Simulation summary

Calculations on AlGaIn₅N₇ (R3m, No. 160) (uniaxially strained by -1.5% along [0001]) with DFT-r2SCAN (remark: doubtful) yield a mh* (harmonic average over directions) of 0.677 m_0.
With AM05, we obtain for TiCu₂BaS₄ (I222, No. 23) a mh* (harmonic average over directions) of 0.528 m_0.
With DFT (LDA), we obtain for C₁₈H₁₂ (C2/c, No. 15) (at a pressure of 1 GPa) a mh* (harmonic average over directions) of 1.786 m_0.
With TASK, we obtain for Zn₃CdMgSe₅ (Imm2, No. 44) a mh* (harmonic average over directions) of 0.469 m_0.
With DFT-r2SCAN, we obtain for open-framework Si (Si24) (Cmcm, No. 63) (uniaxially strained by -0.8% along [001]) a mh* (harmonic average over directions) of 0.298 m_0, an E_strain of 0.614 meV per atom and a σ_uniaxial (tensile > 0) of -1.133 GPa. Measurements on unstrained Si (Fd-3m) find a hole mass of 0.49 m_e (300 K).
With DFT-r2SCAN, we obtain for ordered Si₀.₅Ge₀.₅S₂ (I4̄, No. 82) ((100) in-plane biaxial strain of -1%) (remark: doubtful) a mh* (harmonic average over directions) of 1.161 m_0.
Calculations on ordered WTe₁.₇₅Se₀.₂₅ (Cm, No. 8) with TPSS (remark: doubtful) yield a mh* (harmonic average over directions) of 1.400 m_0.
Calculations on CdAl2O4 (Imma) (+4.5% biaxial strain in the (001) plane, other dimensions held) with DFT-PBEsol yield a mh* (harmonic average over directions) of 1.135 m_0, an E_strain of 46.73 meV per atom and a mean in-plane normal stress in the tension-positive convention of 14.12 GPa.
Calculations on SrAsH (R3m) (-1.5% biaxial strain in the (0001) plane) with DFT-r2SCAN yield a mh* (harmonic average over directions) of 0.289 m_0, a median optical transition energy of 4.600 eV, an E_strain of 2.588 meV per atom and a mean in-plane normal stress in the tension-positive convention of -1.190 GPa.
Calculations on C₃₁H₁₉N₃ (Cc, No. 9) with rVV10 yield a mh* (harmonic average over directions) of 3.814 m_0.
With TASK, we obtain for SnH₃Cl (Cmc2₁, No. 36) a mh* (harmonic average over directions) of 1.844 m_0.
Calculations on wurtzite BP with DFT (LDA) yield a mh* (harmonic average over directions) of 0.371 m_0.
With AK13, we obtain for BaKP (F4̄3m, No. 216) ((110) in-plane biaxial strain of +1.2%) (remark: doubtful) a mh* (harmonic average over directions) of 1.933 m_0.
With DFT-r2SCAN, we obtain for Mg2GaVO6 (R3) (on the lattice of Mg2InVO6) a mh* (harmonic average over directions) of 1.458 m_0.
Calculations on KHgN3O6 (R3) with DFT-PBEsol yield a mh* (harmonic average over directions) of 1.408 m_0.
With DFT-r2SCAN, we obtain for Cd2Zr3O8 (C2/m) (+1.5% biaxial strain in the (010) plane, other dimensions held) (remark: doubtful) a mh* (harmonic average over directions) of 1.902 m_0.
Calculations on S (Cmcm) (at 1.5 GPa) with HSE06+D3 (remark: doubtful) yield a mh* (harmonic average over directions) of 0.695 m_0.
With DFT-r2SCAN, we obtain for Ba₂Mg₂PBiO (Cm, No. 8) (remark: doubtful) a mh* (harmonic average over directions) of 0.355 m_0.
With DFT-r2SCAN, we obtain for Al₂Ga₂B₃N₇ (R3m, No. 160) a mh* (harmonic average over directions) of 0.687 m_0.
With DFT-PBEsol, we obtain for Bi2S3O10 (C2/c) (remark: doubtful) a mh* (harmonic average over directions) of 4.148 m_0.
With DFT-r2SCAN, we obtain for In2O3 (C2/m) (-1.5% biaxial strain in the (001) plane) (remark: doubtful) a mh* (harmonic average over directions) of 1.167 m_0.
With DFT-PBEsol, we obtain for Rb2Pb2PAs (P3m1) a mh* (harmonic average over directions) of 0.426 m_0.
With DFT (LDA), we obtain for ordered MoTe₁.₇₅Se₀.₂₅ (Cm, No. 8) ((100) in-plane biaxial strain of -1.2%) (remark: doubtful) a mh* (harmonic average over directions) of 2.096 m_0.
Calculations on SrS₃ (Aea2, No. 41) with vdW-DF3-opt1 yield a mh* (harmonic average over directions) of 0.751 m_0.
With MS2, we obtain for Pb2CdO3 (I4/mmm) a mh* (harmonic average over directions) of 0.477 m_0.
Calculations on NiSeO₃ (Pnma, No. 62) ((001) in-plane biaxial strain of -4.5%) with DFT-r2SCAN (remark: not the ground state; doubtful) yield a mh* (harmonic average over directions) of 1.665 m_0.
With BEEF-vdW, we obtain for As2STe2 (P2/m) (remark: doubtful) a mh* (harmonic average over directions) of 0.434 m_0.
Calculations on Sn₃Ge₃Se₅Te (P3m1, No. 156) with DFT-r2SCAN yield a mh* (harmonic average over directions) of 0.468 m_0.
Calculations on C₆H₁₂Cl₂HgN₄S₃ (P1̄, No. 2) with rVV10 (remark: doubtful: the cell isn't fully relaxed) yield a mh* (harmonic average over directions) of 4.655 m_0.
Calculations on Cu₂Mg₂Ba₃As₄ (P3̄m1, No. 164) with TASK yield a mh* (harmonic average over directions) of 0.195 m_0.
With DFT-PBEsol, we obtain for In₃ScSr₂O₈ (R3̄m, No. 166) (at the lattice parameters of Sr₂In₃GaO₈) (remark: doubtful) a mh* (harmonic average over directions) of 2.029 m_0.
Calculations on AlSiO₃ (P3̄1m, No. 162) ((0001) in-plane biaxial strain of +0.5%) with r2SCAN-L yield a mh* (harmonic average over directions) of 0.915 m_0, an E_strain of 0.489 meV per atom and a mean in-plane normal stress in the tension-positive convention of 2.141 GPa.